Calculated properties

Calculations on an added W atom (bonded to 4 O at 1.74 to 1.82 Å; 1.4 Å into the amorphous InGaZnO4 from the interface) at W on Ga's site with added F (charge +2; at the interface) in a stack of a-Al₂O₃ on a-InGaZnO₄ with r2SCAN ΔSCF on HSE06 geometries (remark: atoms' shifts narrowly missed their lab check; one small model of the interface; includes a wider rearrangement of the stack; atoms move off their sites; a final state kept from drawing electrons into an empty level) yield a core-level W 4f7/2 binding energy (from the valence band maximum of amorphous InGaZnO4, calibrated to one measured line) of 33.82 eV. Calculations on a surface W atom (bonded to 10 W, and to Si of the adsorbate; 0.1 Å above the adsorbate-free surface's top heavy atom; one of 3 alike) beside reacted SiCl2 (split into ClSi (on W) and Cl (on W)) on adsorbate-free W (110) facet (coverage 0.88 per nm²) with r2SCAN ΔSCF on r2SCAN+rVV10 geometries (remark: its lab check passed, but had no case like this; other products may be lower) yield a core-level W 4f7/2 binding energy (from the Fermi level, calibrated to one measured line) of 31.24 eV, a core-level W 4f7/2 binding-energy shift (relative to the substrate's own line) of -0.15 eV, an initial-state part of the W 4f7/2 shift (relative to the substrate's own line) of 0.03 eV and a final-state (screening) part of the W 4f7/2 shift (relative to the substrate's own line) of -0.18 eV. Calculations on a W atom (bonded to 1 C at 2.03 Å, 1 O at 2.55 Å and 9 W at 2.65 to 3.19 Å; bonded to the added C; in the electrode's outer plane) at C on O's site (1.5 Å outside the electrode's outer plane) in a stack of W(110)–monoclinic HfO₂(010)–W(110) junction with O added at an areal density of 5.6 nm⁻² with r2SCAN ΔSCF (remark: atoms' shifts narrowly missed their lab check; one small model of the interface) yield a core-level W 4f7/2 binding energy (from the Fermi level, calibrated to one measured line) of 30.98 eV and a core-level W 4f binding-energy shift (relative to the mean line inside the electrode without the defect) of -0.11 eV. Calculations on a W atom (in F5W; bonded to 5 F, and to Si of the surface) of the adsorbed product of the step Si-H* + WF6 → Si-WF5* + HF on Si0.5Ge0.5(100)-(2×1), with one H on each dimer atom (coverage 0.82 per nm²) with HSE06 ΔSCF on r2SCAN+rVV10 geometries (remark: its lab check passed, but had no case like this; one random arrangement of the alloy; its calibration, in a metal, may not carry over; the product may have lower forms; less sure, as electrons probably drifted into a level that the hole pulls down; less sure for a transition metal in a compound) yield a core-level W 4f7/2 binding energy (from the vacuum level of the adsorbate-free surface, calibrated to one measured line) of 40.41 eV. With r2SCAN ΔSCF on r2SCAN+rVV10 geometries, we obtain for a W atom (in F4W; bonded to 4 F, and to 3 Ge of the surface) of the adsorbed product of the step WF5* → WF4* + F* (earlier: WF6 dissociates at its bond to F) on bare Ge(100), with buckled dimers (p(2×2)) (coverage 0.78 per nm²) (remark: its lab check passed, but had no case like this; its calibration, in a metal, may not carry over; the product may have lower forms; less sure, as electrons probably drifted into a level that the hole pulls down; less sure for a transition metal in a compound) a core-level W 4f7/2 binding energy (from the vacuum level of the adsorbate-free surface, calibrated to one measured line) of 39.01 eV. Calculations on a W atom (bonded to 5 Cl, and to 3 Rh of the surface) of intact adsorbed WCl5 on bare Rh(111) (coverage 1.01 per nm²) with PBEsol ΔSCF on r2SCAN+rVV10 geometries (remark: its lab check passed, but had no case like this; includes a rearrangement of the slab; may be in another magnetic state; its calibration, in a metal, may not carry over; at best metastable, as a reacted form is lower; less sure for a transition metal in a compound) yield a core-level W 4f7/2 binding energy (from the Fermi level, calibrated to one measured line) of 32.23 eV. Calculations on a W atom (bonded to 5 Cl, and to 3 Cu of the surface) of intact adsorbed WCl5 on bare Cu(111) (coverage 1.14 per nm²) with RPBE ΔSCF on r2SCAN+rVV10 geometries (remark: its lab check passed, but had no case like this; may be in another magnetic state; its calibration, in a metal, may not carry over; less sure for a transition metal in a compound) yield a core-level W 4f7/2 binding energy (from the Fermi level, calibrated to one measured line) of 31.62 eV. With r2SCAN ΔSCF, we obtain for a W atom (bonded to 1 O at 2.12 Å and 10 W at 2.67 to 3.23 Å; in the electrode's outer plane) in a stack of amorphous Al₂O₃ film between (110)-oriented tungsten electrodes (remark: atoms' shifts narrowly missed their lab check; one small model of the interface; the stack has a lower, rebuilt form) a core-level W 4f7/2 binding energy (from the Fermi level, calibrated to one measured line) of 31.21 eV and a core-level W 4f binding-energy shift (relative to the mean line inside the electrode) of 0.10 eV. Calculations on a W atom (bonded to 6 F, and to O of the surface) of intact adsorbed WF6 on amorphous HfO2 with 6.7 F per nm² (coverage 0.84 per nm²) with r2SCAN ΔSCF on r2SCAN+rVV10 geometries (remark: its lab check passed, but had no case like this; one small patch, and a learned potential made the glass; the surface is metastable, as it has a lower form; its calibration, in a metal, may not carry over; a bond of the surface opens; less sure, as electrons probably drifted into a level that the hole pulls down; functionals disagree widely; less sure for a transition metal in a compound) yield a core-level W 4f7/2 binding energy (from the vacuum level of the adsorbate-free surface, calibrated to one measured line) of 42.84 eV. With r2SCAN ΔSCF, we obtain for a W atom (bonded to 1 O at 2.29 Å and 11 W at 2.72 to 3.32 Å; 2.9 Å from the defect's centre; 1.4 Å into the electrode from the electrode's outer plane that the polarization points towards) at a W vacancy (in the electrode's outer plane that the polarization points towards) in a stack of o-phase Hf₀.₅Zr₀.₅O₂ with W(001) top and bottom electrodes and 6.0 added O per nm² (remark: atoms' shifts narrowly missed their lab check; one small model of the interface; the stack has a lower, rebuilt form; includes a wider rearrangement of the stack; atoms move off their sites) a core-level W 4f7/2 binding energy (from the Fermi level, calibrated to one measured line) of 31.23 eV and a core-level W 4f binding-energy shift (relative to the mean line inside the electrode without the defect) of 0.25 eV.